First-principles data

At the r²SCAN+rVV10 level, the reaction Al* + F* + CH3OH(g) → Al(OCH3)* + HF(g) at a top Al atom (originally bonded to 3 O and 3 F) on F-terminated α-Al$_{2}$O$_{3}$(0001) (15.3 F/nm²) (lateral cell area of 1.37 nm²) (remark: not checked against measurements) shows a reaction energy of the ligand's uptake of 0.16 eV. At the HSE06-D3(BJ)//r²SCAN+rVV10 level, the reaction Al* + F* + HCOOH(g) → Al(HCOO)* + HF(g) at a top Al atom (originally bonded to 5 F) on amorphous AlF3 (1.39 nm² cell) (remark: not checked against measurements; one site of one small amorphous model) shows a reaction energy of the ligand's uptake of -0.47 eV. At the ωB97M-V//r²SCAN+rVV10 level, the reaction Hf(NH3)* + NH3(g) → Hf(NH3)2* at a top Hf atom (originally bonded to 5 F and 1 O) on amorphous HfO$_{2}$ with 6.7×10¹⁴ F atoms/cm² (lateral cell area of 1.19 nm²) (remark: not checked against measurements; a state may be metastable; one patch of a glass that a learned potential made; the surface is metastable, as it has a lower form) shows a reaction energy of the ligand's uptake of -0.64 eV.